r2SCAN meta-GGA gives the (11-20) surface of trigonal Mo2Ru3Ni [No. 156] (d_slab = 6.8 Å) a work function of 4.22 eV.

SevenNet-l3i5 (machine-learned potential) predicts that the (010) surface of rhombohedral MgHg4Te5 [No. 160] (d_slab = 6.9 Å) (remark: doubtful: the cell's symmetry or starting geometry may have kept it from a lower structure) has a surface energy of 0.14 J/m².